DFT results

monoclinic HfO2 [P21/c], La on Hf's site next to interstitial Cu, net spin 0 μB at charge 0 and 1 μB at charge -1, in a metastable form at charge 0 | HSE06 (remark: one charge is never the lowest (negative U); from an extrapolated curve; such values missed their lab check) | lattice relaxation energy in charge state -1, starting from the relaxed structure of charge state 0 1.01 eV | Huang-Rhys parameter for charge state -1, from the relaxed geometry of charge state 0 28
alpha-Al₂O₃ [R-3c], mercury atom occupying an aluminum lattice site, total spin moment of 0 μB in the -1 charge state and 1 μB in the -2 charge state | HSE06 (remark: such values missed their lab check) | lattice relaxation energy in charge state -1, starting from the relaxed structure of charge state -2 1.39 eV | Huang-Rhys parameter for charge state -1, from the relaxed geometry of charge state -2 27 | effective phonon frequency ħΩ for charge state -1 in the -1/-2 configuration coordinate diagram 42 meV | lattice relaxation energy in charge state -2, starting from the relaxed structure of charge state -1 1.25 eV | Huang-Rhys parameter for charge state -2, from the relaxed geometry of charge state -1 26 | effective phonon frequency ħΩ for charge state -2 in the -1/-2 configuration coordinate diagram 39 meV
C [Fd-3m], substitutional scandium dopant, total spin moment of 0 μB in the +1 charge state and 1 μB in the 0 charge state | HSE06 (remark: the spin is unsure; may be a broken-symmetry spin state; such values missed their lab check) | lattice relaxation energy in charge state +1, starting from the relaxed structure of charge state 0 0.13 eV | Huang-Rhys parameter for charge state +1, from the relaxed geometry of charge state 0 3.8 | effective phonon frequency ħΩ for charge state +1 in the +1/0 configuration coordinate diagram 34 meV | lattice relaxation energy in charge state 0, starting from the relaxed structure of charge state +1 0.12 eV | Huang-Rhys parameter for charge state 0, from the relaxed geometry of charge state +1 3.7 | effective phonon frequency ħΩ for charge state 0 in the +1/0 configuration coordinate diagram 33 meV
wurtzite AlN [P6₃mc], hafnium atom occupying an aluminum lattice site, total spin moment of 1 μB in the 0 charge state and 2 μB in the -1 charge state | r2SCAN (remark: the spin is unsure; such values missed their lab check) | lattice relaxation energy in charge state 0, starting from the relaxed structure of charge state -1 0.96 eV | Huang-Rhys parameter for charge state 0, from the relaxed geometry of charge state -1 24 | effective phonon frequency ħΩ for charge state 0 in the 0/-1 configuration coordinate diagram 34 meV | lattice relaxation energy in charge state -1, starting from the relaxed structure of charge state 0 0.79 eV | Huang-Rhys parameter for charge state -1, from the relaxed geometry of charge state 0 19 | effective phonon frequency ħΩ for charge state -1 in the 0/-1 configuration coordinate diagram 34 meV
monoclinic ZrO₂, silver atom occupying a zirconium lattice site, total spin moment of 0 μB in the +1 charge state and 1 μB in the 0 charge state | r2SCAN (remark: the same atoms are lower as another defect; the spin is unsure; one charge is never the lowest (negative U); from an extrapolated curve; such values missed their lab check) | lattice relaxation energy in charge state +1, starting from the relaxed structure of charge state 0 2.99 eV
ZrHfO₄ [Pc], complex of a scandium atom occupying a hafnium lattice site and a missing oxygen atom, at an O site coordinated by 2 Hf and 2 Zr (mean distance 2.19 Å), magnetic moment 0 μB in charge state -1 and 1 μB in charge state -2 | HISS (remark: the pair isn't bound at some charges; such values missed their lab check) | lattice relaxation energy in charge state -1, starting from the relaxed structure of charge state -2 0.90 eV | Huang-Rhys parameter for charge state -1, from the relaxed geometry of charge state -2 21 | effective phonon frequency ħΩ for charge state -1 in the -1/-2 configuration coordinate diagram 35 meV | effective phonon frequency ħΩ for charge state -2 in the -1/-2 configuration coordinate diagram 33 meV
4H-SiC [P63mc], F on C's site next to a vacancy of C, on the quasi-cubic site of C and the quasi-cubic site of C, net spin 1 μB at charge 0 and 0 μB at charge -1 | HSE06 (remark: such values missed their lab check) | lattice relaxation energy in charge state 0, starting from the relaxed structure of charge state -1 0.63 eV | lattice relaxation energy in charge state -1, starting from the relaxed structure of charge state 0 0.61 eV
α-quartz SiO₂ [P3₂21], complex of a zirconium atom occupying a silicon lattice site and an oxygen self-interstitial, total spin moment of 0 μB in the 0 charge state and 1 μB in the -1 charge state | HSE06 (remark: a lower electronic state was found; such values missed their lab check) | lattice relaxation energy in charge state 0, starting from the relaxed structure of charge state -1 2.80 eV | Huang-Rhys parameter for charge state 0, from the relaxed geometry of charge state -1 63 | effective phonon frequency ħΩ for charge state 0 in the 0/-1 configuration coordinate diagram 41 meV | effective phonon frequency ħΩ for charge state -1 in the 0/-1 configuration coordinate diagram 49 meV | 0 K emission peak width (FWHM) for capture of a VBM hole by the -1 charge state 0.66 eV
B4 ZnO, complex of a missing zinc atom and a hydrogen interstitial, total spin moment of 1 μB in the 0 charge state and 0 μB in the -1 charge state | HISS (remark: such values missed their lab check) | lattice relaxation energy in charge state 0, starting from the relaxed structure of charge state -1 0.93 eV | Huang-Rhys parameter for charge state 0, from the relaxed geometry of charge state -1 31 | effective phonon frequency ħΩ for charge state 0 in the 0/-1 configuration coordinate diagram 26 meV | lattice relaxation energy in charge state -1, starting from the relaxed structure of charge state 0 1.10 eV | Huang-Rhys parameter for charge state -1, from the relaxed geometry of charge state 0 32 | effective phonon frequency ħΩ for charge state -1 in the 0/-1 configuration coordinate diagram 31 meV
diamond cubic Si, complex of a substitutional indium dopant and a substitutional sulfur dopant, total spin moment of 0 μB in the +1 charge state and 1 μB in the 0 charge state | HISS (remark: such values missed their lab check) | lattice relaxation energy in charge state +1, starting from the relaxed structure of charge state 0 0.05 eV | Huang-Rhys parameter for charge state +1, from the relaxed geometry of charge state 0 2.7 | effective phonon frequency ħΩ for charge state +1 in the +1/0 configuration coordinate diagram 19 meV | lattice relaxation energy in charge state 0, starting from the relaxed structure of charge state +1 0.05 eV | Huang-Rhys parameter for charge state 0, from the relaxed geometry of charge state +1 2.5 | effective phonon frequency ħΩ for charge state 0 in the +1/0 configuration coordinate diagram 18 meV
β-Si₃N₄ [P6₃/m], complex of an aluminum atom occupying a silicon lattice site and a hydrogen interstitial, M_tot = 0 μ_B at q = 0, M_tot = 1 μ_B at q = -1, metastable state at q = 0 | r2SCAN (remark: a lower electronic state was found; one charge is never the lowest (negative U); such values missed their lab check) | lattice relaxation energy in charge state 0, starting from the relaxed structure of charge state -1 4.10 eV